DFT results

Within rSCAN, F7Ga2Rb (No. 65) (remark: doubtful: it includes the strain energy of another functional's geometry) is found to have a formation energy of -2.9 eV/atom.
Within HISS, Sb(Sn) in La4Sn3 (No. 220) (site fraction 1/12) is found to have a density of states within about 0.4 eV of the Fermi level of 0.521 states/eV per atom.
Ta(Sc) in Mn4ScTi (No. 216) (site fraction 1/4) was studied in DFT (PBEsol), where its substitution energy equals -0.3 eV.
Within hybrid DFT (HSE06), Se(i)^0 in Cd8S3Se5 (No. 156) (48-atom cell, μi = μi(pure element)) (remark: doubtful: it includes the strain energy of another functional's geometry) is found to have a formation energy of 1.5 eV.
Within hybrid DFT (HSE06), P(S) in STe3W2 (No. 31) (site fraction 1/4) (remark: doubtful: it includes the strain energy of another functional's geometry) is found to have a substitution energy of 1.4 eV.
Hf2VSe6 (R-3) was studied in r2SCAN+D3(BJ) (remark: doubtful), where its density of states within about 0.4 eV of the Fermi level equals 0.451 states/eV per atom.
S(N) in As3In5N2 (No. 8) (site fraction 1/6) was studied in MS-PBEl (remark: doubtful: it includes the strain energy of another functional's geometry), where its substitution energy equals -1.8 eV.
Within PET-OMat-S+D3(BJ) (machine-learned potential), W2S3Te (P2/m) is found to have a bulk modulus of 59 GPa.
Cu(i)^0 in AuCu6Sn5 (No. 187) (periodic cell with 36 atoms) was studied in hybrid DFT (HSE06), where its density of states within about 0.4 eV of the Fermi level equals 0.297 states/eV per atom.
Within hybrid DFT (HSE06), Ca6Sn2O (P-3m1) is found to have a computed widest gap near the Fermi level of 0.403 eV and a computed gap between filled and empty levels of 0.403 eV.
Within hybrid DFT (HSE06), AlNO2Zn2 (No. 36) is found to have a computed widest gap near the Fermi level of 3.316 eV and a computed gap between filled and empty levels of 3.316 eV.
SeTeZn2 (No. 160) was studied in hybrid DFT (HSE06), where its lattice constant a equals 4.194 Å and its lattice constant c equals 20.53 Å.
Within DFT (PBEsol), the (010) surface of Ba2Cu2HfS5 (C2/m) (5.8 Å film) is found to have a work function of 4.0 eV.
Within BEEF-vdW, a nanosheet of BrH2Lu (No. 166) (1-layer slab) is found to have a cleavage energy of 0.2 J/m2.
The (100) surface plane of Mg3Se4Sn (No. 121) (slab thickness = 15.4 Å) was studied in r2SCAN+D3(BJ), where its electron affinity equals 5.4 eV.
The (10-10) surface of In2AlAs3 (P63mc) (10.9 Å film) was studied in HISS, where its electron affinity equals 3.8 eV.